Calculated properties

three-step thermal Rh ALD on Rh(111) (Rh(Me-amd)(CO)2 → O2 → H2), doses: 10 Pa for 2 s then 100 Pa for 10 s then 100 Pa for 10 s, with 5 s purges, Me-amd: N,N'-dimethylacetamidinate / a mean-field microkinetic model on RPBE//rev-vdW-DF2 (worse than guessing on published processes) (remark: this model missed its lab check; depends on steps whose barriers are unknown; the model has no sink for the precursor's carbon, so any that stays limits growth; self-limited growth; growth that counts as self-limited may still rise with the dose) / net growth per cycle (GPC) of Rh at 300 °C 13 atoms/nm²